DFT results

Calculations on SmEr3S6 (space group P21/m) with r2SCAN yield a rms displacement at 298 K (S, a) of 0.085 Å, a rms displacement at 298 K (S, b) of 0.086 Å and a rms displacement at 298 K (S, c) of 0.084 Å.
Calculations on orthorhombic Sc$_{4}$Bi$_{3}$Te (space group Cmmm) with r²SCAN+rVV10 yield a rms displacement at 298 K (Te, a) of 0.091 Å, a rms displacement at 298 K (Te, b) of 0.091 Å and a rms displacement at 298 K (Te, c) of 0.091 Å.
With r²SCAN+rVV10, we obtain for alpha-ThCl$_{4}$ a rms displacement at 298 K (Th, c) of 0.092 Å, a rms displacement at 298 K (Th, perpendicular to c) of 0.110 Å, a rms displacement at 298 K (Cl, c) of 0.122 Å and a rms displacement at 298 K (Cl, perpendicular to c) of 0.131 Å.
Calculations on monoclinic Ga$_{2}$V$_{2}$O$_{7}$ (space group C2/c) with r²SCAN+U yield a rms displacement at 298 K (O, a) of 0.099 Å, a rms displacement at 298 K (O, b) of 0.101 Å and a rms displacement at 298 K (O, c) of 0.111 Å.
With r²SCAN+U, we obtain for Mg2MnSbO6 (space group P1) a rms displacement at 298 K (Mg, a) of 0.069 Å, a rms displacement at 298 K (Mg, b) of 0.068 Å, a rms displacement at 298 K (Mg, c) of 0.071 Å, a rms displacement at 298 K (Mn, a) of 0.056 Å, a rms displacement at 298 K (Mn, b) of 0.058 Å and a rms displacement at 298 K (Mn, c) of 0.056 Å.
With r2SCAN, we obtain for orthorhombic SrGaH$_{5}$ (space group Pnma) a rms displacement at 298 K (H, a) of 0.189 Å, a rms displacement at 298 K (H, b) of 0.202 Å and a rms displacement at 298 K (H, c) of 0.205 Å.
With r2SCAN, we obtain for orthorhombic Ca$_{2}$ZnAsP (space group Cmc2$_{1}$) a rms displacement at 298 K (As, a) of 0.080 Å, a rms displacement at 298 K (As, b) of 0.090 Å, a rms displacement at 298 K (As, c) of 0.085 Å, a rms displacement at 298 K (P, a) of 0.080 Å, a rms displacement at 298 K (P, b) of 0.089 Å and a rms displacement at 298 K (P, c) of 0.107 Å.
Calculations on rhombohedral MgWF$_{6}$ (space group R-3) with r²SCAN+U yield a rms displacement at 298 K (Mg, c) of 0.094 Å, a rms displacement at 298 K (Mg, perpendicular to c) of 0.109 Å, a rms displacement at 298 K (W, c) of 0.083 Å, a rms displacement at 298 K (W, perpendicular to c) of 0.096 Å, a rms displacement at 298 K (F, c) of 0.136 Å and a rms displacement at 298 K (F, perpendicular to c) of 0.134 Å.
Calculations on monoclinic ScV(PO$_{4}$)$_{2}$ (space group C2/m) with r²SCAN+U yield a rms displacement at 298 K (Sc, a) of 0.071 Å, a rms displacement at 298 K (Sc, b) of 0.086 Å, a rms displacement at 298 K (Sc, c) of 0.065 Å, a rms displacement at 298 K (V, a) of 0.065 Å, a rms displacement at 298 K (V, b) of 0.069 Å and a rms displacement at 298 K (V, c) of 0.059 Å.
Calculations on orthorhombic RbLaF$_{4}$ (space group Pnma) with r2SCAN yield a rms displacement at 298 K (F, a) of 0.113 Å, a rms displacement at 298 K (F, b) of 0.109 Å and a rms displacement at 298 K (F, c) of 0.113 Å.
Calculations on orthorhombic YRhB$_{4}$ (space group Pbam) with r2SCAN yield a rms displacement at 298 K (Y, a) of 0.054 Å, a rms displacement at 298 K (Y, b) of 0.055 Å, a rms displacement at 298 K (Y, c) of 0.056 Å, a rms displacement at 298 K (Rh, a) of 0.052 Å, a rms displacement at 298 K (Rh, b) of 0.051 Å and a rms displacement at 298 K (Rh, c) of 0.055 Å.
Calculations on monoclinic Fe$_{2}$Ge$_{3}$O$_{8}$ (space group C2/m) with r²SCAN+U yield a rms displacement at 298 K (O, a) of 0.075 Å, a rms displacement at 298 K (O, b) of 0.068 Å and a rms displacement at 298 K (O, c) of 0.069 Å.
Calculations on trigonal Ba$_{3}$Cu$_{2}$Zn$_{2}$As$_{4}$ (space group P-3m1) with r²SCAN+rVV10 yield a rms displacement at 298 K (Ba, c) of 0.094 Å, a rms displacement at 298 K (Ba, perpendicular to c) of 0.094 Å, a rms displacement at 298 K (Cu, c) of 0.102 Å, a rms displacement at 298 K (Cu, perpendicular to c) of 0.098 Å, a rms displacement at 298 K (Zn, c) of 0.103 Å and a rms displacement at 298 K (Zn, perpendicular to c) of 0.109 Å.
With r²SCAN+U, we obtain for monoclinic Mn$_{2}$V$_{3}$O$_{8}$ (space group C2/m) a rms displacement at 298 K (O, a) of 0.082 Å, a rms displacement at 298 K (O, b) of 0.084 Å and a rms displacement at 298 K (O, c) of 0.079 Å.
Calculations on rhombohedral GaAl(BO$_{3}$)$_{2}$ (space group R-3) with r2SCAN yield a rms displacement at 298 K (O, c) of 0.069 Å and a rms displacement at 298 K (O, perpendicular to c) of 0.057 Å.
With r2SCAN, we obtain for alpha-GaO(OH) a rms displacement at 298 K (Ga, a) of 0.063 Å, a rms displacement at 298 K (Ga, b) of 0.057 Å, a rms displacement at 298 K (Ga, c) of 0.067 Å, a rms displacement at 298 K (O, a) of 0.071 Å, a rms displacement at 298 K (O, b) of 0.070 Å and a rms displacement at 298 K (O, c) of 0.069 Å.